Simulation summary

MACE-MPA-0 (machine-learned potential) predicts that Y4AgHg2Cd (R-3m) has an E$_f$ of -0.43 eV atom⁻¹. PET-OMat-S (machine-learned potential) predicts that InGa3P3Sb (Pmm2) has an E$_f$ of -0.26 eV atom⁻¹. GGA-PBE gives Al$_3$In$_3$Ag$_2$Co$_2$ (Pm) (remark: doubtful: it includes the strain energy of another functional's geometry) an E$_f$ of -0.10 eV atom⁻¹. LDA predicts that rock-salt VC (Fm-3m) has an E$_f$ of -0.52 eV atom⁻¹. In the lab, it shows a formation enthalpy of -101 kJ/mol (298 K). GGA-PBE predicts that Mo2Ag2Cu (I4mm) has an E$_f$ of 0.40 eV atom⁻¹. MACE-MPA-0 (machine-learned potential) gives MgCu$_2$Si$_2$O$_6$ (R$\bar{3}$) an E$_f$ of -1.89 eV atom⁻¹. rev-vdW-DF2 predicts that MoTiSTe$_3$ (P3m1) has an E$_f$ of -0.61 eV atom⁻¹. LDA gives PbSiI6 (C2) (remark: doubtful: it includes the strain energy of another functional's geometry) an E$_f$ of -0.68 eV atom⁻¹. GGA-PBE gives Co$_3$CrC$_3$ (P6$_3$/mmc) an E$_f$ of 0.24 eV atom⁻¹. PET-OMat-S (machine-learned potential) gives Co3RuSi8 (Pmmm) an E$_f$ of -0.39 eV atom⁻¹. r²SCAN gives CdTaScAs (Pmmn) an E$_f$ of -0.25 eV atom⁻¹. LDA gives SnNbS$_2$Se$_2$ (P3m1) (remark: doubtful: it includes the strain energy of another functional's geometry) an E$_f$ of -0.57 eV atom⁻¹. WC gives AlIn$_2$SbAs$_2$ (P3m1) (remark: doubtful: it includes the strain energy of another functional's geometry) an E$_f$ of -0.18 eV atom⁻¹. GGA-PBEsol gives La$_3$GeI$_5$ (P$\bar{1}$) an E$_f$ of -1.47 eV atom⁻¹. MACE-MPA-0 (machine-learned potential) gives FeCrAs$_2$ (Pmc2$_1$) an E$_f$ of -0.18 eV atom⁻¹. LAK gives CdPbTe$_2$ (P4/mmm) an E$_f$ of -0.40 eV atom⁻¹.